{"compound": "α-cristobalite SiO2(101) with 4.9 single silanols per nm²", "system": "reaction O-SiMe2(NMe2)* + N2O → O-SiMe(NMe2)(OMe)* + N2 (oxidant's insertion; following O-H* + SiMe2(NMe2)2 → O-SiMe2(NMe2)* + HNMe2; the grafted Si is bonded to one O of the surface), 1.63 nm² cell", "method": "transition-state theory on ωB97M-V//r²SCAN+rVV10", "remark": "not checked against measurements", "log10 of the rate of crossing the barrier in s⁻¹ (from the gas at 1 Torr, per free site, 100 °C)": -30.9, "log10 of the rate of crossing the barrier in s⁻¹ (from the gas at 1 Torr, per free site, 200 °C)": -23.8, "log10 of the rate of crossing the barrier in s⁻¹ (from the gas at 1 Torr, per free site, 300 °C)": -19.1, "log10 of the rate of crossing the barrier in s⁻¹ (from the gas at 1 Torr, per free site, 400 °C)": -15.8, "log10 of the rate constant of crossing the barrier in s⁻¹ (from the adsorbed state, 100 °C)": -24.6, "log10 of the rate constant of crossing the barrier in s⁻¹ (from the adsorbed state, 200 °C)": -16.8}
{"compound": "dimerized Si(100)-(2×1) with one terminal Si-F bond per dimer atom", "system": "etch step (*Si)2(*SiF)SiF + HF(g) → (*Si)2SiF2 + *SiHF (HF breaking the Si-Si dimer bond; biaxially strained by +2%), simulation box with 1.23 nm² in-plane area", "method": "transition-state theory on rev-vdW-DF2//r²SCAN+rVV10", "remark": "r2SCAN+rVV10 missed its lab check on barriers", "log10 of the rate of crossing the barrier in s⁻¹ (from the gas at 1 Torr, per free site, 25 °C)": -14.7, "log10 of the rate of crossing the barrier in s⁻¹ (from the gas at 1 Torr, per free site, 250 °C)": -7.0, "log10 of the rate of crossing the barrier in s⁻¹ (from the gas at 1 Torr, per free site, 600 °C)": -2.8, "log10 of the rate constant of crossing the barrier in s⁻¹ (from the adsorbed state, 25 °C)": -9.0, "log10 of the rate constant of crossing the barrier in s⁻¹ (from the adsorbed state, 250 °C)": 0.2}